DFT results

hexagonal Pd2Ge in P-62m, +3.6% shear strain between [0001] and [11-20] | GGA-PBEsol | mean density of states in a window of roughly ±0.2 eV centred on EF: 0.243 states/eV per atom | strain energy: 5.316 meV/atom | τ_shear: 3.192 GPa
IrRh3 in Pm-3m | r2SCAN+SOC | mean density of states in a window of roughly ±0.2 eV centred on EF: 1.204 states/eV per atom
NbReS3Se in P3m1 | r2SCAN+D3(BJ) | mean density of states in a window of roughly ±0.2 eV centred on EF: 0.687 states/eV per atom
SnCd3S2Se2 in Cmmm, on the lattice of Pb3SnS2Se2 | HSE06 hybrid DFT | mean density of states in a window of roughly ±0.2 eV centred on EF: 0.089 states/eV per atom
Sn2SSeTe2 in P3m1 | r2SCAN+rVV10 | mean density of states in a window of roughly ±0.2 eV centred on EF: 0.190 states/eV per atom
Al5Cu in P2/m, on the lattice of AgAl5 | MS2 | mean density of states in a window of roughly ±0.2 eV centred on EF: 0.383 states/eV per atom
Mo3TaTi2 in Cmm2 | HSE06 hybrid DFT | mean density of states in a window of roughly ±0.2 eV centred on EF: 0.960 states/eV per atom
D022 Al3V | DFT-LDA | mean density of states in a window of roughly ±0.2 eV centred on EF: 0.242 states/eV per atom | average vF: 2.059 10⁵ m/s
Bi2HgInP2 in Pm, on the lattice of InHgBi2As2 | HSE06 hybrid DFT | mean density of states in a window of roughly ±0.2 eV centred on EF: 0.358 states/eV per atom
Ag4Ti3Sc in I4mm, on the lattice of Zr3ScAg4 | HSE12 | mean density of states in a window of roughly ±0.2 eV centred on EF: 0.538 states/eV per atom
YRuGa in P-62m, on the lattice of ScRuGa | r2SCAN+SOC | mean density of states in a window of roughly ±0.2 eV centred on EF: 0.595 states/eV per atom
PdLaSi in I41md | GGA-PBEsol | mean density of states in a window of roughly ±0.2 eV centred on EF: 0.620 states/eV per atom | polycrystalline shear modulus in the Voigt-Reuss-Hill approximation: 32.12 GPa | Young's modulus (Voigt–Reuss–Hill average): 87.29 GPa | second-order elastic constant C11: 145.4 GPa | second-order elastic constant C12: 70.99 GPa | second-order elastic constant C13: 83.40 GPa
Zn3Zr2Hf in P4/mmm | GGA-PBEsol | mean density of states in a window of roughly ±0.2 eV centred on EF: 0.243 states/eV per atom | polycrystalline shear modulus in the Voigt-Reuss-Hill approximation: 52.30 GPa | Young's modulus (Voigt–Reuss–Hill average): 137.2 GPa | second-order elastic constant C11: 157.3 GPa | second-order elastic constant C12: 103.0 GPa | second-order elastic constant C13: 104.2 GPa
CuPdZr in I4mm | r2SCAN meta-GGA | mean density of states in a window of roughly ±0.2 eV centred on EF: 0.438 states/eV per atom | average vF: 4.674 10⁵ m/s | ħω_p (directional average): 4.246 eV | intraband plasma energy for polarisation parallel to the basal plane: 4.471 eV | intraband plasma frequency ωp (E ∥ c): 3.756 eV | product of resistivity and electron mean free path, averaged over directions: 14.44 10⁻¹⁶ Ω m²
GaPt2CaSr in Imm2, -1.5% biaxial strain in the (010) plane | HSEsol | mean density of states in a window of roughly ±0.2 eV centred on EF: 0.275 states/eV per atom | strain energy: 4.929 meV/atom | mean biaxial stress (tension positive): -2.448 GPa
L12 Pd3Ti, -1.5% uniaxial strain along [111] | GGA-PBEsol (remark: doubtful: the average over energy may be far from the value at the Fermi level itself, and can even change the other way) | mean density of states in a window of roughly ±0.2 eV centred on EF: 0.543 states/eV per atom | average vF: 2.118 10⁵ m/s